First-principles data

HSEsol run on ZrSSe, sheet, two layers, turned 180°, S over S (remark: doubtful) finished: ionization energy = 6.32 eV
r2SCAN meta-GGA run on ordered Al0.5Ga0.5N (P-4m2, tetragonal), 4 + 4 superlattice finished: volume = 10.9 Å³/atom
PBE+D3(BJ) run on Sb2Te3, nanosheet, two layers, parallel, Te over Te finished: ionization energy = 4.69 eV
PET-MAD-S 1.6 (machine-learned potential) run on cubic perovskite CsCdF3 (Pm-3m, cubic) finished: volume = 17.9 Å³/atom
PBE+D3(BJ) run on ordered In0.5Ga0.5Se0.5Te0.5, nanosheet, two layers, turned 180°, Te over a hollow (remark: doubtful) finished: ionization energy = 5.56 eV
DFT (PBEsol) run on In3NAs2 (Imm2, orthorhombic) finished: energy of formation = -0.04 eV/atom
DFT (PBE) run on ordered Al0.5Ga0.5P (P-4m2, tetragonal), 2 + 2 superlattice finished: hole mass (harmonic mean over directions) = 0.272 m_e
PBE+D3(BJ) run on ordered Ga0.5Al0.5As0.25P0.5Sb0.25 (Pm, monoclinic) finished: hole mass (harmonic mean over directions) = 0.192 m_e